Computed values

| Crystal | Symmetry | System | Functional | Remark | E_surf [J/m^2] |
|---|---|---|---|---|---|
| Sr5Ca(010) | Pmmn | 6.2 Å slab | PET-OMat-S (machine-learned potential) | - | 0.35 |
| Rh7Al3(110) | C2/m | 7.8 Å slab | DFT (r2SCAN) | - | 2.27 |
| In2HfO5(001) | Cmcm | 10.7 Å slab | HISS+SOC | doubtful: it includes the strain energy of another functional's geometry | 1.18 |
| RuPtNi2 | P4/mmm | (110) surface, 9.3 Å film | DFT (r2SCAN) | - | 2.56 |
| CrB-type SrGe | Cmcm | (001) surface, 18.6 Å film | DFT (LDA) | doubtful: it includes the strain energy of another functional's geometry | 0.74 |
| Ta6Cr5Mn(001) | Immm | 6.5 Å slab | hybrid DFT (HSE06) | doubtful: it includes the strain energy of another functional's geometry | 2.05 |
| Ni3Sn-type Ti3In(10-10) | - | 15.2 Å slab | hybrid DFT (HSE06) | doubtful: it includes the strain energy of another functional's geometry | 1.90 |
| Hf3Si2(100) | P4/mbm | 14.0 Å slab | DFT (r2SCAN) | - | 2.48 |
| InAl4P4As(11-20) | R3m | 4.0 Å slab | hybrid DFT (HSE06) | - | 0.68 |
| Sc5RhGa4(110) | P4/mmm | 9.3 Å slab | r2SCAN+SOC | doubtful: it includes the strain energy of another functional's geometry | 1.33 |
| BiGaTeO6 | P312 | (11-20) surface, 10.4 Å film | DFT (PBEsol) | - | 1.08 |
| Sc3NiAu2(10-10) | P-3m1 | 8.0 Å slab | DFT (PBEsol) | - | 1.42 |